Calculated properties

DFT (r2SCAN) gives the magnesium copper arsenide MgCuAs (P4/nmm, tetragonal) a net magnetic moment μ of 0.00 μB/atom.

DFT (r2SCAN) gives the Sr-Ga compound SrGa2 (Imma, orthorhombic) a ΔH_f of -0.55 eV per atom.

DFT (r2SCAN) predicts that Cr2Se2S (C2/m, monoclinic) has a largest site-resolved magnetic moment of 2.91 Bohr magnetons, a magnetization of 0.00 T and an energy of the lowest non-ferromagnetic order relative to the ferromagnetic state of -5 meV per magnetic atom.

r2SCAN+rVV10 predicts that the Zr-Co-Ir-Bi compound Zr2CoIrBi2 (I-42d, tetragonal) has a net magnetic moment μ of 0.00 μB/atom.